First-principles data

Calculations on the reaction Al(CH3)2* → AlCH3* + CH3* (decomposition of an adsorbed fragment; the group's CH3 moves to a surface Ge atom that is three or more bonds from its site, and its Al atom bonds to a surface Ge atom that is bonded to its site) at neighbouring atoms of two dimers in one row (Ge-Al(CH3)2 and Ge-CH3) on otherwise clean Ge(001)-2×1 (2.56 nm² cell) with HSE06-D3(BJ)//r2SCAN+rVV10 (remark: r2SCAN+rVV10 missed its lab check on barriers; a higher saddle may lie on the way; may be too high, as neighbouring dimers tilt alike at a saddle; the surface rearranged as it relaxed) yield an activation barrier (from an intermediate) of 0.74 eV and a reverse barrier (from an intermediate) of 0.83 eV. With r2SCAN on HSE06 geometries, we obtain for an interstitial N atom in monoclinic InGaZnO4 in P2/m, #10 (Ga and Zn ordered in rows, charge 0, spin 1/2, about Cs symmetry, nucleus: In with 6 O at 2.11 to 2.26 Å, 2.93 Å from the atom with the most spin, mean of 2 alike) (remark: the isotropic part lacks core polarization) an isotropic ¹¹⁵In hyperfine coupling a of 151 MHz and an axial ¹¹⁵In hyperfine coupling b (A∥ = a + 2b) of 8.09 MHz. Calculations on AlGaS2Se in a single α-In2Se3-type layer with bottom-up stacking S, Al, Se, Ga, S (optimized from a polar initial structure, lower metal tetrahedrally and upper metal octahedrally coordinated) with LDA (remark: not checked against measurements; another form is lower than the polar one) yield a valence band maximum relative to the vacuum above of -6.293 eV and a conduction band minimum relative to the vacuum above of -5.426 eV. Calculations on Re diffusion in bulk Ru with PBEsol (remark: the same calculation in r2SCAN missed its lab check) yield an activation energy including any defect formation of 5.60 eV. With r2SCAN+rVV10, we obtain for Be-doped polar orthorhombic HfO2 (Pca2₁) with Be on 3.12% of cation sites and charge-compensating vacancies on 1.56% of O sites (biaxially strained (+2%) (001) film, single Hf31BeO63 SQS, coherent polarization reversal by exchange of the polar and nonpolar spacer layers) (remark: not checked against measurements; the path passes a structure below both polar states) a switching barrier of 30.6 meV per formula unit. Calculations on a complex of substitutional Mg on the Al site and substitutional N on the O site in corundum (Al2O3) (charge +1, spin 1/2, about C1 symmetry, nucleus: Al with 5 O at 1.85 to 1.97 Å and 1 N at 1.93 Å, 1.93 Å from the atom with the most spin) with PBEsol on HSE06 geometries yield a quadrupole coupling eQVzz/h of ²⁷Al of -5.50 MHz and a net spin on the atom (in its Voronoi cell) of -0.002 electrons. With LAK on r2SCAN geometries, we obtain for an O atom (bonded to 2 Ga and 1 Zn at 1.82 to 2.04 Å) in amorphous In-Ga-Zn oxide (In:Ga:Zn = 1:3:2) (defect-free, quenched sample 8) (remark: such values missed their lab check; a learned potential made the glass) a quadrupole coupling C_Q of ¹⁷O of 5.26 MHz. Calculations on a complex of substitutional Zr on the Si site and an interstitial K atom in alpha-quartz SiO2 in P3221, #154 (charge 0, spin 1/2, about C1 symmetry, nucleus: O with 1 Si at 1.58 Å, 1 Zr at 2.02 Å and 1 K at 2.58 Å, 2.02 Å from the atom with the most spin) with DD-PBE0 on HSE06 geometries (remark: this charge is never the stable one) yield an isotropic ¹⁷O hyperfine coupling a of -4.35 MHz, an axial ¹⁷O hyperfine coupling b (A∥ = a + 2b) of -2.13 MHz, a quadrupole coupling eQVzz/h of ¹⁷O of -3.24 MHz and a net spin on the atom (in its Voronoi cell) of 0.044 electrons.